Calculated properties

C14 Laves phase Li2Ca [P63/mmc, No. 194] was studied in r²SCAN, where its elastic stiffness constant C11 equals 26.5 GPa, its elastic stiffness constant C12 equals 11.6 GPa, its elastic stiffness constant C13 equals 9.3 GPa, its elastic stiffness constant C33 equals 27.9 GPa and its elastic stiffness constant C44 equals 8.5 GPa.
Within r²SCAN+rVV10, ordered Cs0.5K0.5Li2Sb [Pmm2, No. 25] is found to have a volume of 30 Å^3/atom.
NdRhGe [Pnma, No. 62] was studied in r²SCAN, where its Vzz at the Rh nucleus equals 4.18 ×10²¹ V/m², its (Vxx − Vyy)/Vzz at the Rh site equals 0.62, its Vzz at the Ge nucleus equals 4.24 ×10²¹ V/m², its (Vxx − Vyy)/Vzz at the Ge site equals 0.61, its magnitude of e²qQ/h at the Ge site equals 20.1 MHz and its highest NQR transition frequency for Ge equals 3.24 MHz.
FeRu6Ga5 [Cmmm, No. 65] was studied in r²SCAN, where its volume equals 13 Å^3/atom.
Within r²SCAN, Ba2TmReO6 [Fm-3m, No. 225] is found to have a G of 74.3 GPa, a modulus of elasticity in tension of 193 GPa, a Poisson ratio of 0.30, a ρ of 8.37 g/cc, a modulus of hydrostatic compression of 161 GPa and a universal anisotropy factor AU of 0.03.
Within r²SCAN, Ni6GaGe [Fm-3m] is found to have a Ni 3d partial density of states at the Fermi level per eV per Ni atom of 0.76, a Ga 4s partial density of states at the Fermi level per eV per Ga atom of 0.091, a Ga 4p partial density of states at the Fermi level per eV per Ga atom of 0.10, a Ge 4s partial density of states at the Fermi level per eV per Ge atom of 0.010 and a Ge 4p partial density of states at the Fermi level per eV per Ge atom of 0.095.
FrYZnTe3 [Cmcm, No. 63] was studied in r²SCAN+rVV10, where its magnitude of e²qQ/h at the Zn site equals 7.96 MHz and its highest NQR transition frequency for Zn equals 2.28 MHz.
CsRb3Bi2O5 [Cm, No. 8] was studied in r²SCAN, where its formation energy per atom equals -1.4 eV per atom.
Within r²SCAN, K2Li2SrF7 [C2/m, No. 12] is found to have an average Bader volume per K atom of 18.7 Å3, an average Bader volume per Li atom of 2.7 Å3, an average Bader volume per Sr atom of 15.2 Å3 and an average Bader volume per F atom of 14.1 Å3.
Sr2CaPt9 [R-3m, No. 166] was studied in r²SCAN, where its Bader partial charge averaged over Sr sites equals 1.39 e, its Bader partial charge averaged over Ca sites equals 1.50 e and its Bader partial charge averaged over Pt sites equals -0.47 e.
Within r²SCAN+rVV10, ordered LaTe0.25S0.75 [P63/mmc, No. 194] is found to have a shortest La–S bond length of 2.91 Å and a shortest La–Te bond length of 3.27 Å.
Within r²SCAN, Hf4NbC5 [I4/m, No. 87] is found to have a D(EF) of 0.19 per eV per atom.
NiPd2Sb2 [Ibam] was studied in r²SCAN, where its Vzz at the Ni nucleus equals -3.12 ×10²¹ V/m², its (Vxx − Vyy)/Vzz at the Ni site equals 0.66, its magnitude of e²qQ/h at the Ni site equals 12.2 MHz, its highest NQR transition frequency for Ni equals 6.55 MHz, its Vzz at the Pd nucleus equals 4.17 ×10²¹ V/m² and its (Vxx − Vyy)/Vzz at the Pd site equals 0.54.
Sn6PSe3S2 [C2/m, No. 12] was studied in r²SCAN+rVV10, where its shortest Sn–P bond length equals 2.81 Å, its shortest Sn–S bond length equals 2.86 Å and its shortest Sn–Se bond length equals 2.90 Å.
Within r²SCAN shifted to the HSE06 gap, RbNaOsF6 [P312, No. 149] is found to have a calculated absorption onset relative to the band gap of 0.03 eV, an optical absorption edge at 10 μm⁻¹ (direct transitions only) of 7.11 eV, a linear absorption coefficient (direct transitions, 589 nm) of 0.00 per μm and an ideal solar cell efficiency η (thickness L = 0.5 μm, direct absorption) of 2.2 %.
Within r²SCAN+rVV10, RbTlCuCl4 [P21/m, No. 11] is found to have a magnitude of the spin contribution to the copper magnetic moment in the presence of SOC of 0.56 μ_B.